formula; space group; method; remark; enthalpy of formation [eV per atom]; experimental value
orthorhombic AsB4N3; No. 25; PBE+D3(BJ); -; -0.22; -
orthorhombic CaO6Ru2Sr; No. 44; DFT (r2SCAN); doubtful: it includes the strain energy of another functional's geometry; -2.07; -
Cd3GeO4; Cm; rev-vdW-DF2; -; -1.15; -
rhombohedral AsBInP; No. 160; PET-MAD-S 1.6 (machine-learned potential); -; 0.19; -
Ge3Si3N8; R3; PET-OMAD-S (machine-learned potential); -; -0.65; -
MnVOF5; P31; PBE+U; -; -2.85; -
monoclinic GeC (germanium carbide); No. 8; DFT (PBEsol); -; 0.75; -
Pb3SnO; Pm-3m; SevenNet-l3i5 (machine-learned potential); -; -0.26; -
trigonal Pt3Se5Te; No. 157; rSCAN; doubtful: it includes the strain energy of another functional's geometry; -0.41; -
trigonal Hg2MgS2Se; No. 156; SevenNet-0 (machine-learned potential); -; -0.53; -
hexagonal MnO2Zn; No. 187; vdW-DF-cx; not the ground state; -1.51; -
rhombohedral GeSi; No. 166; DFT (PBE); -; 0.03; -
orthorhombic C4GePb5; No. 44; DFT-LDA; -; 1.26; -
hexagonal LiSiY; No. 189; DFT (r2SCAN); doubtful: it includes the strain energy of another functional's geometry; -0.68; -
tetragonal AlGaZn; No. 99; DFT (r2SCAN); doubtful: it includes the strain energy of another functional's geometry; 0.11; -
VO2; I41/amd; DFT (PBEsol); doubtful: it includes the strain energy of another functional's geometry; -2.39; VO2 (P21/c): formation enthalpy = -717.6 kJ/mol, or -2.479 eV/atom (298.15 K)
hexagonal B4MoV; No. 187; PET-OMat-S (machine-learned potential); -; -0.52; -
BaCuNiSb2; I-4m2; MACE-MPA-0 (machine-learned potential); -; -0.47; -
montroydite (mercury(II) oxide); -; SevenNet-l3i5 (machine-learned potential); doubtful: it includes the strain energy of another functional's geometry; -0.26; formation enthalpy = -90.21 kJ/mol, or -0.4675 eV/atom (yellow, 298 K)
cubic NiTa2; No. 225; DFT (PBE); -; 0.33; -
trigonal Cl3InNa2; No. 164; WC; -; -1.60; -
trigonal HgO4Zn3; No. 156; SevenNet-0 (machine-learned potential); -; -1.12; -
HgMgSe2; P63mc; PBE+D3(BJ); doubtful: it includes the strain energy of another functional's geometry; -0.69; -
Ga6P2NAs3; P31m; MACE-MPA-0 (machine-learned potential); -; -0.29; -
PbSi3C2Ge2; R3m; rev-vdW-DF2; -; 0.21; -
LaBiFe2O6; R32; DFT (r2SCAN); doubtful: it includes the strain energy of another functional's geometry; -2.04; -
monoclinic Ge2N4SnZn; No. 8; DFT (PBEsol); doubtful; 0.04; -
orthorhombic SnO (tin monoxide); No. 36; DFT (PBE); doubtful: it includes the strain energy of another functional's geometry; -1.13; SnO (P4/nmm): formation enthalpy = -68.4 kcal/mol, or -1.48 eV/atom (single crystal, 298 K)
tetragonal Au2S4SnZn; No. 82; DFT (r2SCAN); -; -0.32; -
rhombohedral CdO6Rb2Se2; No. 166; PBE+D3(BJ); doubtful: it includes the strain energy of another functional's geometry; -1.30; -
rhombohedral Ga3In2Sb5; No. 160; WC; doubtful: it includes the strain energy of another functional's geometry; -0.08; -
Co2Ag3Cu11; P3m1; DFT-LDA; -; 0.16; -